Simulation summary

Ru(cyclo[CCHCHCHCHCH])(chd) adsorbed on Ru(0001) (chd: 1,3-cyclohexadiene) was studied in RPBE//rev-vdW-DF2 (remark: the same calculation in rev-vdW-DF2 missed its lab check), where its E_form (ref. Ru(s), CH₄(g), H₂(g)) equals 14.26 eV.

an unsupported 8-cation-layer (101) slab cleaved from ferroelectric o-ZrO₂ (Pca21) (polar axis c, with 3 NH3 taken up on each face per 37 Å² cell) was studied in r²SCAN+rVV10 (remark: not checked against measurements; it may have no barrier to the lower form; sensitive to the arrangement of H; only metastable; the k-mesh can miss a band edge), where its ionization energy at the positive polar face equals 3.34 eV, its ionization energy of the negative polar surface equals 5.21 eV, its electron affinity (EA) on the face with positive polarisation charge equals 0.70 eV, its electron affinity of the negative polar surface equals 2.57 eV and its calculated band gap E_g (counting any surface states) equals 2.65 eV.

Be on Ga's site at the intrinsic stacking fault on (111) in cubic GaP (#216) (charge -1) was studied in r²SCAN (VASP), where its Bader charge of Be at the site nearest the fault plane equals 1.6 e, its minimum Be–P separation for the site nearest the fault plane equals 2.218 Å, its off-site shift Δr(Be) at the site closest to the fault equals 0.00 Å, its net atomic charge of Be from Bader analysis, far from the fault equals 1.6 e, its distance from Be to its nearest P neighbor in the bulk-like region far from the fault equals 2.215 Å and its off-site shift Δr(Be) at a site remote from the fault equals 0.00 Å.

Within HSE, the oxygen vacancy near the interface between a HfO₂/SiO₂ stack and Si₀.₅Ge₀.₅(001) strained to the silicon lattice (0.1 Å into the amorphous SiO2 from interface 1, the upper (001) face of Si0.5Ge0.5 against SiO2, at a site bonded to 2 Si, Fermi level at the VBM of Si0.5Ge0.5, against O2 molecules) (remark: one site in one model; not checked against measurements) is found to have a ΔE_f, charge state 0 of 4.46 eV and a ΔE_f, charge state -1 of 7.20 eV.

Within DD-PBE0, interstitial Cl in amorphous In-Ga oxide (In:Ga = 1:5) (at a site where it rests at charge -1 as a chloride ion, with Cl bonded to Ga at 2.38 Å, In at 2.70 Å, Fermi level at the conduction band minimum, against ½Cl2) (remark: a learned potential made the glass; not checked against measurements; one site in one model) is found to have a ΔE_f (charge -1) of -1.23 eV.

An O vacancy holding two H (charge +1; as two H on metals; the missing O was bonded to 2 In and 2 Zn; nearest metals In at 2.0 Å, In at 2.2 Å, Zn at 2.2 Å, Zn at 2.3 Å and Ga at 3.4 Å) in amorphous InGaZnO4 of low density (5.24 g/cm³) was studied in r²SCAN (remark: not checked against measurements; a learned potential made the glass; this form is never the stable one in HSE06), where its In, Ga and H hyperfine-induced ESR width (SD of the full spectrum about its centre) equals 13.9 mT, its root-mean-square width of the entire electron spin resonance spectrum arising from indium, gallium and hydrogen hyperfine interactions (neglecting the nucleus that broadens it most) equals 8.3 mT and its fractional spin participation ratio in a supercell of approximately 170 atoms equals 0.058.

Within PBE0-D3(BJ), the gas-phase reaction Al(C2H5)2(MeCp) → Al(MeCp) + CH3CH2CH2CH3 (remark: not checked against measurements) is found to have a heat of reaction, ΔH, at 298 K of 20.5 kJ mol⁻¹ and a ΔrS at 298 K, 1 bar of 147 J/(mol K).

zinc- and tin-codoped wurtzite AlN, with 8.33% and 8.33% of cation sites occupied, respectively (stress-free, one quasi-random Al40Zn4Sn4N48 cell) was studied in r²SCAN+rVV10, where its mean Bader net atomic charge on aluminum equals 2.50 e, its mean Bader net atomic charge on zinc equals 1.09 e, its mean Bader net atomic charge on tin equals 2.04 e and its mean Bader net atomic charge on nitrogen equals -2.34 e.

Within r²SCAN + T-matrix and Boltzmann transport, the Fe_Si defect in 4H-SiC (4H polytype, hexagonal (h) Si site, charge -1, 5 unpaired electrons, no free-carrier scattering, averaged over directions) (remark: this method missed its lab check on dopants that give free carriers; the defect's scattering is probably a little low; leaves out scattering by the defect's spin or reorientation) is found to have a k_L (300 K, defect conc. 1e17 cm⁻³) of 428 W/m·K, a κ_L at room temperature with 1 × 10¹⁸ defects/cm³ of 420 W/m·K, a lattice thermal conductivity (LTC) with 1 × 10^19 defects/cm^3 at room temperature of 365 W/m·K, a κ_L at room temperature with 1 × 10²⁰ defects/cm³ of 229 W/m·K and a κ_lat(300 K) at a defect concentration of 1×10²¹ cm⁻³ of 108 W/m·K.

An ordered monolayer of the thiol C18H38S (R-SH → RS* + ½ H2, R = octadecyl) on pristine Ag(111) (4.63 molecules per nm², 1 per cell) was studied in BEEF-vdW on rev-vdW-DF2 geometries (remark: not checked against measurements; without the metal adatoms that real thiolates bind), where its reaction energy per molecule relative to the uncoated surface and gas-phase molecules (negative = favorable) equals -1.42 eV.

The reaction Si2Cl6 → SiCl3* + SiCl3* (dissociative adsorption; SiCl3 = trichlorosilyl) on (2×1)-O/Mo(110) with 1/2 ML of O at 3-fold sites (1.12 nm² cell) was studied in rev-vdW-DF2//r²SCAN+rVV10 (remark: not checked against measurements), where its ΔE_rxn from the separated reactants to the product equals -1.36 eV.

A Ga atom (bonded to 4 O; 3.83 Å from the defect) at interstitial H (charge +1; as a hydroxyl; nearest metals Zn at 2.5 Å, Zn at 2.5 Å, In at 2.5 Å, Ga at 2.8 Å and Ga at 2.8 Å) in amorphous indium gallium zinc oxide with an atomic ratio of In:Ga:Zn = 4:2:3 was studied in r²SCAN (remark: such values missed their lab check; a learned potential made the glass), where its C_Q(⁷¹Ga) equals 19.2 MHz and its asymmetry parameter of the nuclear quadrupole interaction equals 0.34.

Within DD-PBE0, interstitial H in amorphous In-Zn oxide (In:Zn = 1:1) (162-atom sample no. 4, Fermi level at the conduction band minimum, against ½H2) (remark: a learned potential made the glass; not checked against measurements; includes a lasting rearrangement of the glass) is found to have a ΔE_f of OH adjacent to two trapped electrons at its lowest-energy site (q = -1) of -0.39 eV.

V_O–V_Si in zircon-type HfSiO₄ (charge -3, spin 1/2, about Cs symmetry, nucleus: Hf with 7 O at 1.98 to 2.37 Å, 3.64 Å from the atom with the most spin) was studied in r²SCAN on HSE06 geometries, where its site spin magnetisation (Voronoi-cell integration) equals 0.200 electrons.

one Nb atom on free-standing pristine monolayer 1H-WS2 was studied in RPBE on r²SCAN+rVV10 geometries (remark: the same calculation in r2SCAN+rVV10 missed its lab check; a lower state that displaces an atom of the sheet isn't counted), where its E_b at the lowest-energy site, relative to the free atom (positive = bound) equals 1.60 eV.

monoclinic P21/c ZrO₂ with 3.12% cation-site Sr doping and 1.56% of O sites vacant for charge compensation (clamped to the polar phase's (001) plane at -1% biaxial strain, in its own lowest orientation, one quasi-random Zr31SrO63 cell) was studied in r²SCAN (remark: not checked against measurements), where its shortest edge length of the pseudo-cubic unit cell equals 5.027 Å, its middle pseudocubic lattice parameter equals 5.244 Å and its longest pseudocubic lattice parameter equals 5.364 Å.

As on Si's site next to B on Si's site in alpha-quartz SiO2 (P3221) (charge +1, spin 1/2, about C1 symmetry, nucleus: Si with 4 O at 1.60 to 1.65 Å, 3.32 Å from the atom with the most spin) was studied in HSE (remark: HSE06, which gave the structure, may spread the hole too far), where its site spin magnetisation (Voronoi-cell integration) equals -0.001 electrons, its spin-up minus spin-down s occupation in the atom's PAW sphere equals -0.002 electrons, its p-orbital spin population in the atom's PAW sphere equals -0.003 electrons and its d contribution to the site's PAW-sphere spin magnetisation equals 0.001 electrons.

IrO(CH₂CHCHCH₂)* dissociation into IrO* and CH₂CHCHCH₂* on Ir(211) was studied in rev-vdW-DF2 (remark: this method puts whole depositions too far uphill), where its reaction energy with each species adsorbed separately equals -0.78 eV.

the surface step Co(PF₃)(ads) → Co(ads) + PF₃(ads) on CoSi₂(111) with Si termination was studied in rev-vdW-DF2 (remark: this method missed its lab check; the barrier may be too low, as DFT didn't follow the whole path), where its barrier height from the adsorbed reactant to the transition state equals 1.72 eV.

Within r²SCAN+rVV10, tetragonal (P42/nmc) HfO2 with La on 6.25% of the cation sites and Ta on 6.25% of the cation sites (clamped to the polar phase's (001) plane at 0% biaxial strain, in its own lowest orientation, one quasi-random Hf28La2Ta2O64 cell) (remark: the tetragonal cell is distorted, and is tetragonal only on average) is found to have a mean BEC of La of 4.26 e, a mean BEC of Hf of 5.22 e, a mean BEC of Ta of 6.18 e and a mean BEC of O of -2.61 e.

Within r²SCAN, the coincidence interface of Ir(111) with N-terminated wurtzite AlN(000-1) (matched at 4:3 surface cells, rotated by 30°, AlN strained by 1% and 1%) (remark: an idealized interface) is found to have a minimum Ir-Al separation across the interface of 3.00 Å and a minimum Ir-N separation across the interface of 2.09 Å.

gaseous InHI2 (name: hydridodiiodoindium) was studied in r²SCAN-D4//ωB97X-D3(BJ) (remark: not checked against measurements), where its vertical ionization energy equals 9.08 eV, its IP_ad equals 8.95 eV and its adiabatic electron affinity (AEA) equals 1.95 eV.

Within RPBE on r²SCAN geometries, one impact of a neutral 25 eV He atom on bare W(100) (incident along the normal, on a line that passes 0.81 Å from W at the top and 1.67 Å from W 1.5 Å below the top, slab at 0 K, at the moment of the greatest force on the projectile) (remark: not checked against measurements; one trajectory, not a mean) is found to have a potential energy relative to the slab at rest and the projectile at infinity of 22.17 eV.

Within rev-vdW-DF2, Al(CH3)3 adsorbed on Al-terminated Al3Ti(110) (remark: this method missed its lab check on binding energies; some starts fell apart, so it may be short-lived) is found to have a ΔG_ads (harmonic approximation, 200 °C, 10 Pa) of 0.45 eV, a ΔG_ads (harmonic approximation, 300 °C, 10 Pa) of 0.73 eV and a ΔG_ads (harmonic approximation, 400 °C, 10 Pa) of 1.01 eV.

V_Si–Oᵢ in β-Si₃N₄ (#176) (charge -3, spin 1/2, about Cs symmetry, nucleus: Si with 4 N at 1.72 to 1.75 Å, 2.47 Å from the atom with the most spin, mean of 2 alike) was studied in DD-PBE0 on HSE06 geometries (remark: the isotropic part lacks core polarization), where its A_iso(²⁹Si) equals -2.46 MHz and its silicon-29 dipolar hyperfine coupling constant (A∥ − A_iso)/2 equals -2.79 MHz.

Within LAK + Boltzmann transport with a constant mean free path, CaIr2B2 (Fddd) (r2SCAN structure, axes a < b < c) (remark: the same calculation in r2SCAN missed its lab check; the mean Hall coefficient's sign depends on the scattering that is assumed; so anisotropic that a polycrystal's value can lie far from the mean) is found to have a 295 K ordinary Hall coeff. (low field, B along a, − for electrons, + for holes) of 16.9 ×10⁻¹⁰ m³/C, a 295 K ordinary Hall coeff. (low field, B along b, − for electrons, + for holes) of 7.33 ×10⁻¹⁰ m³/C, a low-field ordinary Hall coefficient R_H at 295 K for B ∥ c of -10.7 ×10⁻¹⁰ m³/C and an orientationally averaged weak-field ordinary Hall coefficient at 295 K of 4.53 ×10⁻¹⁰ m³/C.

a pair of neutral He and Hg atoms in vacuum (lowest electronic state found, relative to the separate atoms) was studied in scalar-relativistic ωB97M-V (remark: not checked against measurements), where its E_int at R = 2.4 Å equals 0.272 eV, its E_int at R = 2.6 Å equals 0.142 eV, its E_int at R = 2.8 Å equals 0.071 eV and its E_int at R = 3 Å equals 0.034 eV.

Within (RPA+rSE)@PBEsol//r²SCAN+rVV10, the reaction H(surface) + HF(g) → F(surface) + H2(g) on Si0.5Ge0.5(100)-(2×1), with one H on each dimer atom, after replacing 0.8 H per nm² by F (1.23 nm² cell) (remark: r2SCAN+rVV10 missed its lab check on metals; one random arrangement of the alloy) is found to have a mean reaction energy between zero coverage and this coverage of -1.15 eV.

Within HSE, the O_Ge defect in diamond-cubic Ge (charge -1, 1 unpaired electron, O relaxed off the site, like an interstitial beside a vacancy) (remark: from a small supercell, whose images affect the defect strongly; rough, as an atom is too loosely held to be harmonic) is found to have an O–Ge stretching force constant for the 2 nearest Ge atoms among the neighbors of O and of its initial site of 12.1 eV/Å², an O–Ge bond-stretching force constant (3rd closest Ge atom among the neighbours of O and of its original site) of 0.1 eV/Å² and a longitudinal spring constant between oxygen and its 4th nearest germanium atom among the neighbors of its relaxed and initial positions of 0.2 eV/Å².

Within r²SCAN+rVV10//rev-vdW-DF2, decomposition of surface-bound CH₃NH₂ to CH₃NH* and H* on Ru/Si-terminated CsCl-type RuSi (110) (remark: the same calculation in rev-vdW-DF2 missed its lab check) is found to have a barrier height from the adsorbed reactant to the transition state of 1.48 eV and a TS energy vs. gas-phase reactant of 0.20 eV.

electron-impact dissociative attachment of NbF₂Cl gas forming NbF₂ and Cl⁻ was studied in CCSD(T)//ωB97X-D3(BJ) (remark: not checked against measurements), where its thermochemical reaction threshold ΔE(0 K) equals 0.81 eV.

an interstitial ruthenium impurity in amorphous hydrogenated silicon-rich nitride (SiN:H, 13% H) (charge 0, mean over cells) was studied in HSE06 on r²SCAN geometries (remark: not checked against measurements; the glass is a bond-switching model), where its migration barrier over 10 Å from the lowest-energy site equals 4.24 eV.